DFT results

At the DFT-r2SCAN level, a dilute Zr impurity in orthorhombic Hf₃Co in No. 63 shows a ΔH_sol(Zr) of 0.04 eV, a solution energy of Zr at the solubility limit of 0.09 eV and a volume change per Zr solute atom of 1.0 Å3. At the DFT-r2SCAN level, AgCuCdSnSe4 in I-4 shows an energy relative to competing phases of -2 meV/atom and a cohesive energy per atom of 3.09 eV atom⁻¹. According to DFT-PBEsol, a (100)-oriented surface of tetragonal Nb₃Ga in No. 86 has a surface energy σ of 2.29 J/m^2. At the DFT-r2SCAN level, the (001) surface of Si2Se in Pmmn shows a workfunction of 4.80 eV. At the the study of a defect (r2SCAN+rVV10, against HSE06's band edges) level, a H interstitial defect (Hᵢ) in tetragonal CuGa₃As₂Te₂ in No. 115 shows a defect formation energy at mid-gap under the most favorable growth conditions of 1.99 eV. At the DFT-r2SCAN level, tetragonal LiCu₂Zn₂ in No. 139 shows a mean atomic volume of 12.8 A^3/atom. According to DFT-r2SCAN, Fe3NiSi in P213 has a ΔE_f of -0.25 eV atom⁻¹. At the DFT-r2SCAN level, orthorhombic Nb₇Si₈PO₃₂ in No. 42 shows a density ρ of 4.59 g/cc, an energy relative to competing phases of 195 meV/atom and a cohesive energy per atom of 6.38 eV atom⁻¹.